- 4H-SiC [P63mc], interstitial N: r²SCAN with HSE06 band edges (remark: a lower state may be missing; a charge may not be stable; the host's gap may be too narrow) transition level above valence band (+2/+1) 0.29 eV, transition level below conduction band (+2/+1) 2.85 eV
- α-Ga2O3 [R-3c], interstitial W: DD-RSH-CAM (remark: a lower state may be missing; spin-orbit coupling matters here, and is left out; less sure for a partly filled d or f shell; the host's gap may be too wide; this method missed its lab check) transition level above valence band (+3/+2) 4.01 eV, transition level below conduction band (+3/+2) 1.89 eV
- wurtzite gallium(III) nitride, boron substitutional on gallium paired with the nitrogen self-interstitial, in its lowest form at each charge: DD-r²SCAN (remark: not checked against measurements) transition level above valence band (+1/0) 1.70 eV, pressure coefficient of the transition level's height above the valence band (+1/0) -8 meV/GPa, pressure coefficient of the transition level's depth below the conduction band (+1/0) 46 meV/GPa
- substitutional Sn on the B site next to V_N in suspended monolayer h-BN: HSE (remark: such values missed their lab check) transition level above valence band (+1/0) 0.35 eV, transition level relative to the vacuum level (+1/0) -6.22 eV, transition level above valence band (0/-1) 4.64 eV, transition level relative to the vacuum level (0/-1) -1.93 eV
- substitutional Cl on the S site in a freestanding puckered SnS monolayer: HSE (remark: depends on the cell's size; one charge is never the lowest in HSE06 (negative U); such values missed their lab check) transition level above valence band (+1/0) 1.83 eV, transition level below conduction band (+1/0) 0.40 eV, transition level relative to the vacuum level (+1/0) -3.38 eV, transition level above valence band (0/-1) 1.83 eV, transition level below conduction band (0/-1) 0.40 eV, transition level relative to the vacuum level (0/-1) -3.38 eV
- sphalerite (zinc(II) sulfide), tin substitutional on zinc, net spin 1 μB at charge +1 and 0 μB at charge 0: r²SCAN (remark: this method missed its lab check) transition level above valence band (+1/0) 1.36 eV, transition level below conduction band (+1/0) 1.35 eV
- single O atom adsorbed on the Se side of free-standing 2H Janus MoSSe monolayer: dielectric-dependent range-separated hybrid r²SCAN (remark: such values missed their lab check) transition level above valence band (0/-1) 2.68 eV, transition level below conduction band (0/-1) -0.08 eV, transition level relative to the vacuum level (0/-1) -3.66 eV
- bixbyite indium sesquioxide [Ia-3, no. 206], silver interstitial: DD-RSH-CAM (remark: a lower state may be missing; less sure for a partly filled d or f shell; the host's gap may be too wide; this method missed its lab check) transition level above valence band (+2/+1) 1.19 eV, transition level below conduction band (+2/+1) 2.48 eV
- substitutional Sb on the Ge site in a freestanding puckered GeS monolayer: r²SCAN+rVV10 + SOC (remark: an unsure charge correction; such values missed their lab check) transition level above valence band (-1/-2) 2.80 eV, transition level below conduction band (-1/-2) -0.85 eV, transition level relative to the vacuum level (-1/-2) -2.53 eV
- an adatom of O on free-standing monolayer GeSe (puckered): r²SCAN+rVV10 (remark: the same atoms are lower as another defect; an unsure charge correction; such values missed their lab check) transition level above valence band (0/-2) 1.15 eV, transition level below conduction band (0/-2) 0.45 eV, transition level relative to the vacuum level (0/-2) -3.83 eV
- ferroelectric orthorhombic zirconium oxide, potassium interstitial: DD-RSH-CAM (remark: a lower state may be missing; the carriers may be the host's own; this method missed its lab check) transition level above valence band (+1/0) 5.20 eV, transition level below conduction band (+1/0) 1.27 eV
- alpha-aluminium oxide [R-3c, no. 167], molybdenum interstitial, in its lowest form at each charge: r²SCAN (remark: not checked against measurements) transition level above valence band (+1/0) 5.22 eV, pressure coefficient of the transition level's height above the valence band (+1/0) -1 meV/GPa, pressure coefficient of the transition level's depth below the conduction band (+1/0) 50 meV/GPa
- sinoite (disilicon dinitride oxide), rhenium substitutional on silicon: r²SCAN with HSE06 band edges (remark: spin-orbit coupling matters here, and is left out; less sure for a partly filled d or f shell; a charge may not be stable; an unsure finite-size correction; the carriers may be the host's own; the host's gap may be too narrow) transition level above valence band (-3/-4) 6.37 eV, transition level below conduction band (-3/-4) 0.25 eV
- S-site Sb in free-standing 1T-HfS2 single layer: dielectric-dependent range-separated hybrid r²SCAN (remark: such values missed their lab check) transition level above valence band (0/-1) 1.86 eV, transition level below conduction band (0/-1) 1.20 eV, transition level relative to the vacuum level (0/-1) -5.64 eV
- HfO2 [Pca21], interstitial Mg: DD-RSH-CAM (remark: the carriers may be the host's own; a lower state may be missing; this method missed its lab check) transition level above valence band (+2/0) 5.73 eV, transition level below conduction band (+2/0) 1.38 eV
- B-tantalum(V) oxide, silicon substitutional on oxygen, on the 4e site with 2 Ta neighbours at a mean 1.91 Å: DD-RSH-CAM (remark: an unsure finite-size correction) transition level above valence band (+6/+2) 4.58 eV, transition level below conduction band (+6/+2) 1.08 eV
- N_O in amorphous Ga-Zn oxide (Ga:Zn = 2:1), at an O site originally bonded to Ga at 1.94 Å, Zn at 1.97 Å, Zn at 1.98 Å, Ga at 2.13 Å: r²SCAN (remark: a learned potential made the glass; not checked against measurements, and a related check on crystals missed; one site in one model) transition level above valence band (+1/-1) 0.23 eV
- N_O in amorphous In-Zn oxide (In:Zn = 1:1), at an O site originally bonded to Zn at 1.97 Å, In at 2.17 Å, In at 2.17 Å, In at 2.22 Å: HSE (remark: a learned potential made the glass; not checked against measurements, and a related check on crystals missed; one site in one model) transition level above valence band (+1/-1) 1.36 eV
- monoclinic arsenic(III) selenide [P21/c, no. 14], germanium substitutional on arsenic, on the 4e site with 3 Se neighbours at a mean 2.42 Å: G0W0@r²SCAN + r²SCAN+rVV10 relaxation energies (remark: a charge may not be stable; not converged with the cell's size; not checked against measurements) transition level above valence band (+1/0) 0.85 eV, transition level above valence band (0/-1) 0.77 eV
- substitutional Rh on the Mo site in freestanding 2H-MoSe2 monolayer: HSE (remark: such values missed their lab check) transition level above valence band (0/-1) 1.50 eV, transition level below conduction band (0/-1) 0.48 eV, transition level relative to the vacuum level (0/-1) -4.23 eV
- macedonite (lead titanium oxide), zinc interstitial: r²SCAN with HSE06 band edges + a polaron self-interaction correction (remark: a lower state may be missing; the host's gap is unsure) transition level above valence band (+2/+1) 2.86 eV, transition level below conduction band (+2/+1) 0.20 eV
- diamond-cubic germanium, substitutional copper atom, net spin 1 μB at charge 0 and 2 μB at charge -1: r²SCAN (remark: the spin is unsure; depends on the cell's size; this method missed its lab check) transition level above valence band (0/-1) 0.10 eV, transition level below conduction band (0/-1) 0.34 eV; vs expt.: Ge (Fd-3m): defect level above the valence band 0.04 eV (for Cu, acceptor), defect level below the conduction band 0.26 eV (for Cu, acceptor)
- Dy2O3 [Ia-3], C on Dy's site, on the 24d site with 6 O neighbours at a mean 2.28 Å: r²SCAN with HSE06 band edges (remark: a charge may not be stable; the host's gap may be too narrow; this method missed its lab check; 4f levels left out) transition level above valence band (-1/-2) 5.03 eV, transition level below conduction band (-1/-2) 0.43 eV, transition level above valence band (-2/-3) 5.07 eV, transition level below conduction band (-2/-3) 0.38 eV
- ordered Hf0.5Zr0.5O2 [Pc, no. 7], cobalt substitutional on hafnium, net spin 5 μB at charge 0 and 4 μB at charge -1: DD-r²SCAN (remark: the same atoms are lower as another defect) transition level above valence band (0/-1) 1.41 eV, transition level below conduction band (0/-1) 4.92 eV
- carbon (C) [Fd-3m, no. 227], substitutional ruthenium atom, in its lowest form at each charge: DD-r²SCAN transition level above valence band (0/-1) 5.09 eV, pressure coefficient of the transition level's height above the valence band (0/-1) 4 meV/GPa, pressure coefficient of the transition level's depth below the conduction band (0/-1) 1 meV/GPa
- magnesia (MgO) [Fm-3m, no. 225], chlorine interstitial: HSE (remark: a lower state may be missing; the guest may have taken a host atom's site; the host's gap may be too narrow; this method missed its lab check) transition level above valence band (+1/-1) 4.53 eV, transition level below conduction band (+1/-1) 2.01 eV
- vacancy of Zr in free-standing monolayer ZrNCl (β): dielectric-dependent range-separated hybrid r²SCAN (remark: such values missed their lab check) transition level above valence band (+2/+1) 0.95 eV, transition level below conduction band (+2/+1) 2.93 eV, transition level relative to the vacuum level (+2/+1) -7.02 eV, transition level above valence band (+1/0) 1.52 eV, transition level below conduction band (+1/0) 2.36 eV, transition level relative to the vacuum level (+1/0) -6.45 eV
- zincblende cadmium(II) sulfide [F-43m, no. 216], antimony substitutional on sulfur: r²SCAN with HSE06 band edges (remark: an unsure finite-size correction; may be too deep; this method missed its lab check) transition level above valence band (+3/+1) 0.35 eV, transition level below conduction band (+3/+1) 1.76 eV
- ordered GeSe0.75S0.25 [P-1, no. 2], arsenic interstitial, an ordered alloy: HSE (remark: a lower state may be missing; a charge may not be stable; this method missed its lab check) transition level above valence band (+3/+1) 0.20 eV, transition level below conduction band (+3/+1) 1.27 eV
- 2H-tungsten disulphide, indium substitutional on tungsten: G0W0@r²SCAN + r²SCAN+rVV10 relaxation energies (remark: not converged with the cell's size; not checked against measurements) transition level above valence band (-1/-2) 1.10 eV
- Al7BN8 [Cm, no. 8], tantalum substitutional on aluminum, an ordered alloy, on the 4b site with 4 N neighbours at a mean 1.90 Å: HSE (remark: spin-orbit coupling matters here, and is left out; less sure for a partly filled d or f shell; the host's gap may be too narrow) transition level above valence band (+2/+1) 3.20 eV, transition level below conduction band (+2/+1) 1.86 eV, transition level above valence band (+1/0) 3.48 eV, transition level below conduction band (+1/0) 1.57 eV, transition level above valence band (0/-1) 4.16 eV, transition level below conduction band (0/-1) 0.89 eV
- lead zirconate titanate 50/50 (Pb2ZrTiO6) [R3m, no. 160], copper interstitial: HSE (remark: a lower state may be missing; less sure for a partly filled d or f shell; the host's gap is unsure; this method missed its lab check) transition level above valence band (+3/+2) 0.55 eV, transition level below conduction band (+3/+2) 3.38 eV, transition level above valence band (+2/+1) 1.94 eV, transition level below conduction band (+2/+1) 1.99 eV